formula	space group	system	theory	remark	result	measured
Cr2Ru5Ir	Amm2	-	r²SCAN + spin-orbit coupling	-	Ir orbital moment for magnetization along the c axis 0.044 Bohr magnetons; Ir orbital moment for magnetization along the b axis 0.056 Bohr magnetons	-
Lu3Ga5O12 (lutetium gallium garnet)	Ia-3d	manganese substitutional on gallium, Wyckoff 24d, x = 0.38, y = 0, z = 0.25, optimal growth conditions for forming this defect	r²SCAN with HSE06 band edges	-	formation energy at the VBM for charge state 0 1.10 eV	-
CaAlSiN3	P21	-	r2SCAN meta-GGA	signs depend on the cell's orientation	electrooptic constant r12 0.36 pm/V; electrooptic constant r61 0.24 pm/V	-
KAu(N3)4	C2/c	-	r2SCAN meta-GGA	-	V_zz at the Au nucleus 18.5 ×10²¹ V/m²; electric field gradient asymmetry η at the gold nucleus 0.05	-
rutile MgF2	P42/mnm	Sc on Mg's site	r²SCAN with HSE06 band edges	-	E_ZPL (hole capture, initial charge 0) 7.75 eV	-
Li6NI2Br	I4/m	-	r2SCAN meta-GGA	-	V_zz at the Br nucleus 0.055 ×10²¹ V/m²; electric field gradient asymmetry η at the bromine nucleus 0.00; absolute value of eQV_zz/h at the bromine nucleus 0.413 MHz; highest zero-field quadrupole resonance frequency of the Br nuclei 0.206 MHz	-
double perovskite Sr2SmSbO6	-	tungsten substitutional on antimony, defect formation energy minimized over growth conditions	r²SCAN with HSE06 band edges	further charges may be stable	formation energy at the VBM for charge state +1 -3.04 eV; formation energy at the VBM for charge state 0 1.25 eV; formation energy at the VBM for charge state -1 6.06 eV	-
amorphous Ti59Zr24Pt11W6	-	-	r2SCAN meta-GGA	a learned potential made the glass; the density missed its lab check	mean coordination by solid-angle shells 12.390; mean bond length by solid-angle shells 2.968 Å	-
Ge2Sb2Se5	P-3m1	-	r²SCAN + spin-orbit coupling	The undoped crystal's own electrons and holes change the coefficient by 10 μV/K or more up to 10²⁰ per cm³ at 300 K, up to 10²⁰ at 600 K and up to 10²⁰ at 900 K, and the second set's often at heavier doping and lower temperature too. Those values, of which some even have their sign reversed, hang on the overlap, and on giving electrons and holes the same relaxation time. r2SCAN can close a real gap. HSE06 gives these bands no gap	intrinsic Seebeck coefficient along the a axis at 600 K -4 uV/K	-
P6/mmm TaB2(0001) on Pbca HfO2(010)	-	-	r²SCAN+rVV10	-	interface dipole Δ 0.46 eV	-
HfFe3Ge2	P63/mmc	-	r²SCAN + spin-orbit coupling	-	magnetocrystalline anisotropy constant -0.17 MJ/m³; MCA energy -0.030 meV per magnetic atom	-
Hf2Nb2Au	I4/mmm	-	r2SCAN meta-GGA	-	V_zz at the Hf nucleus 3.60 ×10²¹ V/m²; absolute value of eQV_zz/h at the hafnium nucleus 293 MHz; highest zero-field quadrupole resonance frequency of the Hf nuclei 62.8 MHz	-
bcc sodium	-	-	rVV10	-	longitudinal acoustic velocity (v_L) 3.40 km/s; transverse sound velocity 1.66 km/s; Debye temperature (Θ_D) 157 K	longitudinal speed of sound 3310 m/s (293 K), transverse speed of sound 1620 m/s (at 12 MHz), Debye temperature 160 K (approximate value)
Fe6RhPt	P4/mmm	-	r²SCAN + spin-orbit coupling	-	Rh orbital moment for magnetization along the c axis 0.059 Bohr magnetons; Pt orbital moment for magnetization along the c axis 0.128 Bohr magnetons; m_orb(Rh) for M ∥ a 0.058 Bohr magnetons; m_orb(Pt) for M ∥ a 0.120 Bohr magnetons	-
Ag3SbSe2S2	C2	Si on Sb's site	HSE06 hybrid DFT	-	(-/0) charge transition level above the VBM 0.23 eV; (-/0) charge transition level below the CBM 0.85 eV	-
Hf3N4	C2/m	O on N's site, site 4i at 0.15 0 0.34	r²SCAN with HSE06 band edges	further charges may be stable	(0/+) charge transition level above the VBM 1.88 eV	-